Calculated properties

With r²SCAN, we obtain for BAs (space group F-43m) (under a constant hydrostatic pressure of 4 GPa, in tension along [111], other stresses relaxed, stress and strain counted from the hydrostatic state) a strain perpendicular to both the pulling direction and [1-10] at 15% axial extension of -0.8 %, a strain perpendicular to both the pulling direction and [1-10] at 17.5% axial extension of -0.9 % and a strain perpendicular to both the pulling direction and [1-10] at 20% axial extension of -0.9 %.
With r²SCAN, we obtain for ZrSi<sub>2</sub> (space group Cmcm) (C49 structure with c < a < b, stretched along [100], all other stresses fully relaxed) a strain perpendicular to both the pulling direction and [010] at 1% axial extension of -0.2 %, a strain perpendicular to both the pulling direction and [010] at 2.5% axial extension of -0.5 %, a strain perpendicular to both the pulling direction and [010] at 5% axial extension of -1.1 % and a strain perpendicular to both the pulling direction and [010] at 7.5% axial extension of -1.7 %.
Calculations on Ga<sub>2</sub>O<sub>3</sub> (space group C2/m) (β-Ga2O3 structure, b < c < a, β = 104°, uniaxial compression along [001], all other stress components relaxed) with r²SCAN (remark: past the first instability in r2SCAN) yield a lateral strain ε<sub>lat</sub> parallel to [010] at 24% axial shortening of -0.8 %, a lateral strain ε<sub>lat</sub> parallel to [010] at 24.2% axial shortening of -0.9 %, a lateral strain ε<sub>lat</sub> parallel to [010] at 24.5% axial shortening of -0.8 %, a lateral strain ε<sub>lat</sub> parallel to [010] at 25% axial shortening of -0.9 %, a lateral strain ε<sub>lat</sub> parallel to [010] at 25.5% axial shortening of -1.2 % and a lateral strain ε<sub>lat</sub> parallel to [010] at 26% axial shortening of -1.8 %.
Calculations on an ordered alloy with tellurium at a site fraction x = 1/16 on the molybdenum sublattice of Mo (space group Im-3m) (charge-neutral Mo<sub>15</sub>Te cell with Pm-3m symmetry, uniaxial tensile loading along [100], all other stress components relaxed to zero) with r²SCAN yield a strain perpendicular to both the pulling direction and [010] at 1% axial extension of -0.3 %, a strain perpendicular to both the pulling direction and [010] at 2.5% axial extension of -0.7 %, a strain perpendicular to both the pulling direction and [010] at 5% axial extension of -1.4 %, a strain perpendicular to both the pulling direction and [010] at 7.5% axial extension of -2.1 %, a strain perpendicular to both the pulling direction and [010] at 10% axial extension of -2.9 % and a strain perpendicular to both the pulling direction and [010] at 12.5% axial extension of -3.7 %.
With r²SCAN, we obtain for CoAl (space group Pm-3m) (in tension along [100], other stresses relaxed) (remark: run without spin, though a magnetic state lies lower at the highest stress) a transverse strain along [010] at 15% tensile strain of -4.2 %, a transverse strain along [010] at 17.5% tensile strain of -5.0 %, a transverse strain along [010] at 20% tensile strain of -5.7 %, a transverse strain along [010] at 22.5% tensile strain of -6.4 % and a transverse strain along [010] at 25% tensile strain of -7.0 %.
With r²SCAN, we obtain for NbSi2 (space group P6222) (C40 structure, in tension along [10-10], other stresses relaxed) a strain perpendicular to both the pulling direction and [-12-10] at 1% axial extension of -0.2 %, a strain perpendicular to both the pulling direction and [-12-10] at 2.5% axial extension of -0.4 %, a strain perpendicular to both the pulling direction and [-12-10] at 5% axial extension of -0.7 %, a strain perpendicular to both the pulling direction and [-12-10] at 7.5% axial extension of -1.0 %, a strain perpendicular to both the pulling direction and [-12-10] at 10% axial extension of -1.3 % and a strain perpendicular to both the pulling direction and [-12-10] at 12.5% axial extension of -1.7 %.
With r²SCAN, we obtain for InAs (space group F-43m) (relaxed [100] tensile loading at a fixed hydrostatic pressure of 8 GPa, with the pressurized crystal as the stress and strain reference) a transverse strain along [010] at 1% tensile strain of -0.4 %, a transverse strain along [010] at 2.5% tensile strain of -1.0 %, a transverse strain along [010] at 5% tensile strain of -2.0 %, a transverse strain along [010] at 7.5% tensile strain of -2.9 %, a transverse strain along [010] at 10% tensile strain of -3.8 % and a transverse strain along [010] at 12.5% tensile strain of -4.6 %.
With r²SCAN, we obtain for TiO<sub>2</sub> (space group P4<sub>2</sub>/mnm) (rutile type, tensile loading in the [100] direction, transverse and shear stresses relaxed) a transverse strain along [010] at 1% tensile strain of -0.6 %.
With r²SCAN, we obtain for AlN (space group F-43m) (in tension along [110], other stresses relaxed) a transverse strain along [001] at 1% tensile strain of -0.6 %, a transverse strain along [001] at 2.5% tensile strain of -1.5 %, a transverse strain along [001] at 5% tensile strain of -3.3 %, a transverse strain along [001] at 7.5% tensile strain of -5.2 %, a transverse strain along [001] at 10% tensile strain of -7.3 % and a transverse strain along [001] at 12.5% tensile strain of -9.6 %.
With r²SCAN, we obtain for Al<sub>2</sub>Pt (space group Fm-3m) (CaF2 prototype, tensile axis ∥ [111], constant hydrostatic P = 4 GPa, other σ<sub>ij</sub> relaxed, σ = ε = 0 under pressure alone) (remark: past the first instability in r2SCAN) a strain perpendicular to both the pulling direction and [1-10] at 30% axial extension of -9.0 %, a strain perpendicular to both the pulling direction and [1-10] at 32.5% axial extension of -9.3 %, a strain perpendicular to both the pulling direction and [1-10] at 33.8% axial extension of -9.5 %, a strain perpendicular to both the pulling direction and [1-10] at 35% axial extension of -9.6 %, a strain perpendicular to both the pulling direction and [1-10] at 36.2% axial extension of -9.8 % and a strain perpendicular to both the pulling direction and [1-10] at 37.5% axial extension of -10.3 %.
With r²SCAN, we obtain for Ti<sub>5</sub>Si<sub>3</sub> (space group P6<sub>3</sub>/mcm) (Mn<sub>5</sub>Si<sub>3</sub>-type, uniaxial tension along [0001], other stress components relaxed) (remark: run without spin, though a magnetic state lies lower at the highest stress) a transverse strain along [2-1-10] at 1% tensile strain of -0.1 %, a transverse strain along [2-1-10] at 2.5% tensile strain of -0.3 %, a transverse strain along [2-1-10] at 5% tensile strain of -0.6 % and a transverse strain along [2-1-10] at 7.5% tensile strain of -0.9 %.
With r²SCAN, we obtain for TiSi<sub>2</sub> (space group Cmcm) (C49 structure, axes a < c < b, uniaxial tension along [100], other stresses relaxed) (remark: past the first instability in r2SCAN) a strain perpendicular to both the pulling direction and [010] at 15% axial extension of -4.0 %, a strain perpendicular to both the pulling direction and [010] at 17.5% axial extension of -4.6 %, a strain perpendicular to both the pulling direction and [010] at 20% axial extension of -5.3 % and a strain perpendicular to both the pulling direction and [010] at 22.5% axial extension of -6.1 %.
With r²SCAN, we obtain for an ordered alloy with sulfur at a site fraction x = 1/16 on the germanium sublattice of Ge (space group Fd-3m) (Ge<sub>15</sub>S (R3m), uncharged cell, stretched in the [111] direction with all other strains free to relax) a transverse strain along [1-10] at 1% tensile strain of -0.2 %, a transverse strain along [1-10] at 2.5% tensile strain of -0.7 %, a transverse strain along [1-10] at 5% tensile strain of -1.2 %, a transverse strain along [1-10] at 7.5% tensile strain of -1.5 %, a transverse strain along [1-10] at 10% tensile strain of -1.8 % and a transverse strain along [1-10] at 12.5% tensile strain of -2.1 %.
With r²SCAN, we obtain for an ordered alloy with lead at a site fraction x = 1/16 on the ruthenium sublattice of Ru (space group P6<sub>3</sub>/mmc) (Ru<sub>15</sub>Pb (P-6m2), uncharged cell, stretched in the [0001] direction with all other strains free to relax) (remark: run without spin, though a magnetic state lies lower at the highest stress) a strain perpendicular to both the pulling direction and [2-1-10] at 1% axial extension of -0.3 %, a strain perpendicular to both the pulling direction and [2-1-10] at 2.5% axial extension of -0.6 %, a strain perpendicular to both the pulling direction and [2-1-10] at 5% axial extension of -1.1 %, a strain perpendicular to both the pulling direction and [2-1-10] at 7.5% axial extension of -1.5 %, a strain perpendicular to both the pulling direction and [2-1-10] at 8.8% axial extension of -1.8 % and a strain perpendicular to both the pulling direction and [2-1-10] at 10% axial extension of -2.0 %.
With r²SCAN, we obtain for CdSe (space group F-43m) (tensile loading in the [100] direction, uniaxial stress state) a strain perpendicular to both the pulling direction and [010] at 1% axial extension of -0.4 %, a strain perpendicular to both the pulling direction and [010] at 2.5% axial extension of -1.1 %, a strain perpendicular to both the pulling direction and [010] at 5% axial extension of -2.1 %, a strain perpendicular to both the pulling direction and [010] at 7.5% axial extension of -3.0 %, a strain perpendicular to both the pulling direction and [010] at 10% axial extension of -4.0 % and a strain perpendicular to both the pulling direction and [010] at 12.5% axial extension of -4.9 %.
Calculations on ZnO (space group P6<sub>3</sub>mc) (hexagonal wurtzite, uniaxial [2-1-10] tension superimposed on a constant hydrostatic tensile preload of 2 GPa, other stresses relaxed, stress and strain zeroed after preloading) with r²SCAN yield a transverse strain along [0001] at 15% tensile strain of -5.1 %, a transverse strain along [0001] at 17.5% tensile strain of -6.5 %, a transverse strain along [0001] at 18.2% tensile strain of -6.8 % and a transverse strain along [0001] at 20% tensile strain of -9.3 %.
Calculations on NiGe (space group Pnma) (MnP-type structure, axes b < a < c, in tension along [001], other stresses relaxed) with r²SCAN yield a transverse strain along [100] at 1% tensile strain of -0.2 %, a transverse strain along [100] at 2.5% tensile strain of -0.5 %, a transverse strain along [100] at 5% tensile strain of -0.8 %, a transverse strain along [100] at 6.2% tensile strain of -1.4 %, a transverse strain along [100] at 6.9% tensile strain of -1.8 % and a transverse strain along [100] at 7.5% tensile strain of -2.2 %.
Calculations on FeCo (space group Pm-3m) (tensile loading in the [110] direction, uniaxial stress state) with GGA-PBEsol yield a strain perpendicular to both the pulling direction and [001] at 1% axial extension of 0.1 %, a strain perpendicular to both the pulling direction and [001] at 2.5% axial extension of 0.1 %, a strain perpendicular to both the pulling direction and [001] at 5% axial extension of 0.3 %, a strain perpendicular to both the pulling direction and [001] at 7.5% axial extension of 0.3 %, a strain perpendicular to both the pulling direction and [001] at 10% axial extension of 0.3 % and a strain perpendicular to both the pulling direction and [001] at 12.5% axial extension of 0.3 %.
Calculations on TiB<sub>2</sub> (space group P6/mmm) (AlB<sub>2</sub>-type, uniaxial tension along [0001], other stress components relaxed) with r²SCAN yield a strain perpendicular to both the pulling direction and [2-1-10] at 15% axial extension of -1.3 %, a strain perpendicular to both the pulling direction and [2-1-10] at 17.5% axial extension of -1.5 %, a strain perpendicular to both the pulling direction and [2-1-10] at 20% axial extension of -1.6 %, a strain perpendicular to both the pulling direction and [2-1-10] at 22.5% axial extension of -1.8 % and a strain perpendicular to both the pulling direction and [2-1-10] at 25% axial extension of -1.8 %.
With r2SCAN+rVV10, we obtain for SnS2 (space group P-3m1) (1T polytype, in tension along [10-10], other stresses relaxed) (remark: past the first instability in r2SCAN+rVV10) a strain perpendicular to both the pulling direction and [-12-10] at 15% axial extension of -5.9 %, a strain perpendicular to both the pulling direction and [-12-10] at 17.5% axial extension of -6.8 %, a strain perpendicular to both the pulling direction and [-12-10] at 18.8% axial extension of -7.3 % and a strain perpendicular to both the pulling direction and [-12-10] at 20% axial extension of -7.3 %.
Calculations on TiAl3 (space group I4/mmm) (D022 structure, in tension along [110], other stresses relaxed) with r²SCAN (remark: run without spin, though a magnetic state lies lower at the highest stress) yield a strain perpendicular to both the pulling direction and [001] at 15% axial extension of -0.2 %, a strain perpendicular to both the pulling direction and [001] at 17.5% axial extension of -0.2 % and a strain perpendicular to both the pulling direction and [001] at 20% axial extension of -0.2 %.
With r²SCAN, we obtain for an ordered alloy with Ga on 1 of 16 W sites in W (space group Im-3m) (neutral W15Ga cell of symmetry Pm-3m, in tension along [100], other stresses relaxed) a strain perpendicular to both the pulling direction and [010] at 15% axial extension of -4.8 % and a strain perpendicular to both the pulling direction and [010] at 17.5% axial extension of -5.8 %.
Calculations on Al (space group Fm-3m) (relaxed [111] tensile loading at a fixed hydrostatic pressure of 8 GPa, with the pressurized crystal as the stress and strain reference) with r²SCAN (remark: past the first instability in r2SCAN) yield a strain perpendicular to both the pulling direction and [1-10] at 17.5% axial extension of -2.8 %.
Calculations on SnCu<sub>3</sub> (space group Pmmn) (D0ₐ-type (b < c < a), uniaxial tensile stress along [100]) with r²SCAN yield a strain perpendicular to both the pulling direction and [010] at 1% axial extension of -0.4 %, a strain perpendicular to both the pulling direction and [010] at 2.5% axial extension of -1.0 %, a strain perpendicular to both the pulling direction and [010] at 5% axial extension of -2.0 %, a strain perpendicular to both the pulling direction and [010] at 7.5% axial extension of -3.0 %, a strain perpendicular to both the pulling direction and [010] at 8.8% axial extension of -3.4 % and a strain perpendicular to both the pulling direction and [010] at 10% axial extension of -4.2 %.
With r²SCAN, we obtain for AlV<sub>2</sub>C (space group P6<sub>3</sub>/mmc) (MAX phase, uniaxial tension along [2-1-10], all other stress components relaxed) (remark: run without spin, though a magnetic state lies lower at the highest stress) a transverse strain along [0001] at 1% tensile strain of -0.3 %, a transverse strain along [0001] at 2.5% tensile strain of -0.6 %, a transverse strain along [0001] at 5% tensile strain of -1.3 %, a transverse strain along [0001] at 7.5% tensile strain of -1.9 %, a transverse strain along [0001] at 10% tensile strain of -2.6 % and a transverse strain along [0001] at 12.5% tensile strain of -3.4 %.
Calculations on Mo<sub>2</sub>C (space group Pbcn) (ζ-Fe<sub>2</sub>N-type structure (a < c < b), uniaxial tension along [100], other stresses relaxed) with r²SCAN yield a strain perpendicular to both the pulling direction and [010] at 1% axial extension of -0.3 %, a strain perpendicular to both the pulling direction and [010] at 2.5% axial extension of -0.9 %, a strain perpendicular to both the pulling direction and [010] at 5% axial extension of -1.8 %, a strain perpendicular to both the pulling direction and [010] at 7.5% axial extension of -2.6 %, a strain perpendicular to both the pulling direction and [010] at 10% axial extension of -3.3 % and a strain perpendicular to both the pulling direction and [010] at 12.5% axial extension of -3.8 %.
With r²SCAN, we obtain for VN (space group Fm-3m) (tensile loading in the [111] direction, uniaxial stress state) (remark: in r2SCAN the structure is unstable, or nearly so, even before it's strained) a strain perpendicular to both the pulling direction and [1-10] at 1% axial extension of -0.3 %, a strain perpendicular to both the pulling direction and [1-10] at 2.5% axial extension of -0.8 %, a strain perpendicular to both the pulling direction and [1-10] at 5% axial extension of -1.5 %, a strain perpendicular to both the pulling direction and [1-10] at 7.5% axial extension of -2.3 %, a strain perpendicular to both the pulling direction and [1-10] at 10% axial extension of -3.1 % and a strain perpendicular to both the pulling direction and [1-10] at 12.5% axial extension of -3.9 %.
Calculations on an ordered alloy with chromium at a site fraction x = 1/8 on the titanium sublattice of TiN (space group Fm-3m) (neutral Ti7CrN8 cell of symmetry Fm-3m, in tension along [100], other stresses relaxed) with r²SCAN (remark: the structure may change to another form before the highest stress; the magnetic moment jumps along the path) yield a transverse strain along [010] at 7.5% tensile strain of -1.2 %, a transverse strain along [010] at 10% tensile strain of -1.6 %, a transverse strain along [010] at 12.5% tensile strain of -1.9 %, a transverse strain along [010] at 15% tensile strain of -2.2 %, a transverse strain along [010] at 17.5% tensile strain of -2.5 % and a transverse strain along [010] at 20% tensile strain of -2.8 %.
Calculations on HfN (space group Fm-3m) (tensile loading in the [111] direction, uniaxial stress state) with r²SCAN yield a strain perpendicular to both the pulling direction and [1-10] at 1% axial extension of -0.3 %, a strain perpendicular to both the pulling direction and [1-10] at 2.5% axial extension of -0.7 %, a strain perpendicular to both the pulling direction and [1-10] at 5% axial extension of -1.4 %, a strain perpendicular to both the pulling direction and [1-10] at 7.5% axial extension of -2.0 %, a strain perpendicular to both the pulling direction and [1-10] at 10% axial extension of -2.6 % and a strain perpendicular to both the pulling direction and [1-10] at 12.5% axial extension of -3.0 %.
With r²SCAN, we obtain for SiO<sub>2</sub> (space group P4<sub>1</sub>2<sub>1</sub>2) (tetragonal α-cristobalite, [001] tension, other five stress components relaxed) (remark: past the first instability in r2SCAN) a transverse strain along [100] at 30% tensile strain of -2.8 %, a transverse strain along [100] at 32.5% tensile strain of -3.5 %, a transverse strain along [100] at 35% tensile strain of -4.1 %, a transverse strain along [100] at 37.5% tensile strain of -4.7 %, a transverse strain along [100] at 40% tensile strain of -5.2 % and a transverse strain along [100] at 42.5% tensile strain of -5.7 %.
With r²SCAN, we obtain for NbN (space group Fm-3m) (relaxed [111] tensile loading at a fixed hydrostatic pressure of 4 GPa, with the pressurized crystal as the stress and strain reference) (remark: in r2SCAN the structure is unstable, or nearly so, even before it's strained) a transverse strain along [1-10] at 45% tensile strain of -9.0 %, a transverse strain along [1-10] at 47.5% tensile strain of -9.1 %, a transverse strain along [1-10] at 50% tensile strain of -9.3 %, a transverse strain along [1-10] at 52.5% tensile strain of -9.4 %, a transverse strain along [1-10] at 55% tensile strain of -9.5 % and a transverse strain along [1-10] at 57.5% tensile strain of -9.6 %.
Calculations on ZrO<sub>2</sub> (space group P2<sub>1</sub>/c) (tensile loading ∥ [001], lateral and shear stresses relaxed, baddeleyite structure, a < b < c, monoclinic angle β = 99°) with r²SCAN (remark: past the peak, where the crystal may have given way) yield a transverse strain along [010] at 8.4% tensile strain of -3.1 %.